DFT results

Tl4Sc3USe8 (R-3m) by r2SCAN+rVV10 -> electron effective mass for density of states calculations 0.85 mₑ, effective density of states for electrons at T = 300 K 2e+19 cm^-3, splitting between the lowest CB and the next like-spin CB 0.06 eV, effective hole mass 2.9 mₑ, valence-band density-of-states effective mass 4.5 mₑ, effective density of states in the valence band at 300 K 2.4e+20 cm^-3
Cs₃GdSb₂O₆ (P3̄m1, no. 164) by r²SCAN -> electron effective mass for density of states calculations 2.8 mₑ, effective density of states for electrons at T = 300 K 1.2e+20 cm^-3, splitting between the lowest CB and the next like-spin CB 0.00 eV, energy offset to the CBM of the other spin channel 0.03 eV, effective hole mass 1.1 mₑ, valence-band density-of-states effective mass 0.69 mₑ
LaIO5 (C2/c) by r²SCAN -> electron effective mass for density of states calculations 0.59 mₑ, effective density of states for electrons at T = 300 K 1.1e+19 cm^-3, E_CB2 − E_CB1 1.76 eV, effective hole mass 3.6 mₑ, valence-band density-of-states effective mass 3.7 mₑ, effective density of states in the valence band at 300 K 1.8e+20 cm^-3
Sr₂SnS₄ (strontium tin sulfide) (Cmmm, no. 65) by r2SCAN+rVV10 -> electron effective mass for density of states calculations 0.34 mₑ, effective density of states for electrons at T = 300 K 4.9e+18 cm^-3, E_CB2 − E_CB1 2.12 eV, effective hole mass 0.78 mₑ, valence-band density-of-states effective mass 1.0 mₑ, effective density of states in the valence band at 300 K 2.5e+19 cm^-3
RbBiTeSe (R3m, no. 160) by r2SCAN+rVV10 -> electron effective mass for density of states calculations 0.26 mₑ, effective density of states for electrons at T = 300 K 3.3e+18 cm^-3, E_CB2 − E_CB1 1.04 eV, effective hole mass 1.4 mₑ, valence-band density-of-states effective mass 6.5 mₑ, effective density of states in the valence band at 300 K 4.2e+20 cm^-3
SrB₂H₆ (R3m, no. 160) by r2SCAN+rVV10 -> electron effective mass for density of states calculations 8.2 mₑ, effective density of states for electrons at T = 300 K 5.9e+20 cm^-3, E_CB2 − E_CB1 0.83 eV, effective hole mass 2.1 mₑ, valence-band density-of-states effective mass 13 mₑ, effective density of states in the valence band at 300 K 1.2e+21 cm^-3
Na₆Zn(SO₄)₄·2H₂O (P1̄, no. 2) by r²SCAN -> electron effective mass for density of states calculations 0.53 mₑ, effective density of states for electrons at T = 300 K 9.6e+18 cm^-3, E_CB2 − E_CB1 1.72 eV, effective hole mass 10 mₑ, valence-band density-of-states effective mass 11 mₑ, effective density of states in the valence band at 300 K 9.3e+20 cm^-3
RbSnS₄ (rubidium tin sulfide) (P2₁/c, no. 14) by r2SCAN+rVV10 -> electron effective mass for density of states calculations 2.7 mₑ, effective density of states for electrons at T = 300 K 1.1e+20 cm^-3, E_CB2 − E_CB1 0.00 eV, effective hole mass 1.5 mₑ, valence-band density-of-states effective mass 1.7 mₑ, effective density of states in the valence band at 300 K 5.4e+19 cm^-3
FrLiCdPo₂ (I4̄m2, no. 119) by r2SCAN+rVV10 -> electron effective mass for density of states calculations 0.11 mₑ, effective density of states for electrons at T = 300 K 8.9e+17 cm^-3, E_CB2 − E_CB1 1.70 eV, effective hole mass 1.1 mₑ, valence-band density-of-states effective mass 1.5 mₑ, effective density of states in the valence band at 300 K 4.8e+19 cm^-3
SrSnVF₆ (strontium tin vanadium fluoride) (P3̄1c, no. 163) by r2SCAN+U -> electron effective mass for density of states calculations 0.80 mₑ, effective density of states for electrons at T = 300 K 1.8e+19 cm^-3, splitting between the lowest CB and the next like-spin CB 1.31 eV, energy offset to the CBM of the other spin channel 0.03 eV, valence-band density-of-states effective mass 25 mₑ, effective density of states in the valence band at 300 K 3.2e+21 cm^-3
ScCrO₄ (scandium chromium oxide) (C222₁, no. 20) by r2SCAN+U -> electron effective mass for density of states calculations 1.7 mₑ, effective density of states for electrons at T = 300 K 5.3e+19 cm^-3, splitting between the lowest CB and the next like-spin CB 0.48 eV, energy offset to the CBM of the other spin channel 1.05 eV, effective hole mass 4.7 mₑ, valence-band density-of-states effective mass 5.6 mₑ
Tm2OS2 (P21/c) by r²SCAN -> electron effective mass for density of states calculations 6.0 mₑ, effective density of states for electrons at T = 300 K 3.7e+20 cm^-3, E_CB2 − E_CB1 0.00 eV, effective hole mass 1.1 mₑ, valence-band density-of-states effective mass 1.3 mₑ, effective density of states in the valence band at 300 K 3.9e+19 cm^-3
BaCuHg₂F₈ (barium copper mercury fluoride) (P1̄, no. 2) by r²SCAN -> electron effective mass for density of states calculations 0.56 mₑ, effective density of states for electrons at T = 300 K 1.1e+19 cm^-3, splitting between the lowest CB and the next like-spin CB 0.46 eV, effective hole mass 29 mₑ, valence-band density-of-states effective mass 16 mₑ, effective density of states in the valence band at 300 K 1.5e+21 cm^-3
Ta₃SeBr₄Cl₃ (P3m1, no. 156) by r2SCAN+rVV10 -> electron effective mass for density of states calculations 5.1 mₑ, effective density of states for electrons at T = 300 K 2.9e+20 cm^-3, E_CB2 − E_CB1 0.96 eV, effective hole mass 8.0 mₑ, valence-band density-of-states effective mass 11 mₑ, effective density of states in the valence band at 300 K 8.6e+20 cm^-3
Fr2IrCl6 (Fm-3m) by r2SCAN+rVV10 -> electron effective mass for density of states calculations 2.6 mₑ, effective density of states for electrons at T = 300 K 1.1e+20 cm^-3, splitting between the lowest CB and the next like-spin CB 2.23 eV, effective hole mass 9.6 mₑ, valence-band density-of-states effective mass 14 mₑ, effective density of states in the valence band at 300 K 1.3e+21 cm^-3
LaCuSnSe₃ (lanthanum copper tin selenide) (P2₁/m, no. 11) by r2SCAN+rVV10 -> electron effective mass for density of states calculations 1.2 mₑ, effective density of states for electrons at T = 300 K 3.1e+19 cm^-3, E_CB2 − E_CB1 0.28 eV, effective hole mass 0.86 mₑ, valence-band density-of-states effective mass 1.3 mₑ, effective density of states in the valence band at 300 K 3.5e+19 cm^-3
Li₆B₄O₉ (P2₁/c, no. 14) by r²SCAN -> electron effective mass for density of states calculations 0.72 mₑ, effective density of states for electrons at T = 300 K 1.5e+19 cm^-3, E_CB2 − E_CB1 0.00 eV, effective hole mass 15 mₑ, valence-band density-of-states effective mass 11 mₑ, effective density of states in the valence band at 300 K 8.7e+20 cm^-3
Sr₇Mn₄O₁₂ (strontium manganese oxide) (P2₁/c, no. 14) by r2SCAN+U -> electron effective mass for density of states calculations 2.4 mₑ, effective density of states for electrons at T = 300 K 9.1e+19 cm^-3, splitting between the lowest CB and the next like-spin CB 0.05 eV, effective hole mass 3.5 mₑ, valence-band density-of-states effective mass 4.1 mₑ, effective density of states in the valence band at 300 K 2.1e+20 cm^-3
CaMn₂HfO₆ (calcium manganese hafnium oxide) (R3, no. 146) by r2SCAN+U -> electron effective mass for density of states calculations 2.9 mₑ, effective density of states for electrons at T = 300 K 1.3e+20 cm^-3, splitting between the lowest CB and the next like-spin CB 0.72 eV, energy offset to the CBM of the other spin channel 1.64 eV, effective hole mass 0.98 mₑ, valence-band density-of-states effective mass 2.1 mₑ
CuMn₂(PO₄)₃ (P1̄, no. 2) by r2SCAN+U -> electron effective mass for density of states calculations 4.9 mₑ, effective density of states for electrons at T = 300 K 2.7e+20 cm^-3, splitting between the lowest CB and the next like-spin CB 0.60 eV, energy offset to the CBM of the other spin channel 1.88 eV, effective hole mass 29 mₑ, valence-band density-of-states effective mass 9.7 mₑ
C16H11N2OP (P-1) by r2SCAN+rVV10 -> electron effective mass for density of states calculations 6.0 mₑ, effective density of states for electrons at T = 300 K 3.7e+20 cm^-3, E_CB2 − E_CB1 0.10 eV, effective hole mass 6.5 mₑ, valence-band density-of-states effective mass 9.2 mₑ, effective density of states in the valence band at 300 K 7e+20 cm^-3
RbKSnCl₄ (rubidium potassium tin chloride) (I4mm, no. 107) by r2SCAN+rVV10 -> electron effective mass for density of states calculations 1.1 mₑ, effective density of states for electrons at T = 300 K 2.7e+19 cm^-3, E_CB2 − E_CB1 0.00 eV, effective hole mass 0.23 mₑ, valence-band density-of-states effective mass 0.84 mₑ, effective density of states in the valence band at 300 K 1.9e+19 cm^-3
CaCdCoF₆ (calcium cadmium cobalt fluoride) (P3̄1c, no. 163) by r2SCAN+U -> electron effective mass for density of states calculations 0.55 mₑ, effective density of states for electrons at T = 300 K 1e+19 cm^-3, splitting between the lowest CB and the next like-spin CB 0.52 eV, valence-band density-of-states effective mass 42 mₑ, effective density of states in the valence band at 300 K 6.8e+21 cm^-3, VB1–VB2 splitting in the spin channel of the VBM 0.00 eV
C₉H₁₀ClNO (P1̄, no. 2) by r2SCAN+rVV10 -> electron effective mass for density of states calculations 6.5 mₑ, effective density of states for electrons at T = 300 K 4.2e+20 cm^-3, E_CB2 − E_CB1 0.31 eV, effective hole mass 5.5 mₑ, valence-band density-of-states effective mass 6.7 mₑ, effective density of states in the valence band at 300 K 4.3e+20 cm^-3